First-principles data

the reaction cyclo[C(CH2CH3)CHCH(O)CHCH]* → (EtCp)* + O* on Ru(10-11) was studied in r2SCAN+rVV10//rev-vdW-DF2 (remark: not checked against measurements), where its ΔE of reaction with adsorbates at infinite separation equals -1.32 eV. Within r2SCAN+rVV10, the reaction Mo(CO)6 → Mo(CO)5* + CO* at a full inhibitor layer of bis(dimethylamino)dimethylsilane (bound by SiMe2(NMe2)2 → SiC6H17N2* + ½ H2; 2.0 per nm²) on clean Mo(110) surface (surface cell area 1.54 nm²) (remark: not checked against measurements; the inhibitors move aside, over an unknown barrier) is found to have a ΔE_r for forming the adsorbed products from the non-interacting reactants of -3.28 eV. The reaction MoF6 → MoF5* + F* at a full inhibitor layer of butylphosphonic acid (bound by BuPO3H2 + OH* → PC4H10O3* + H2O; 3.4 per nm²) on a-SiO2 with a surface OH coverage of 4.1 per nm² (surface cell area 1.45 nm²) was studied in r2SCAN+rVV10 (remark: not checked against measurements; one patch of a glass that a learned potential made; the slab has a lower form), where its ΔE_r for forming the adsorbed products from the non-interacting reactants equals 0.01 eV.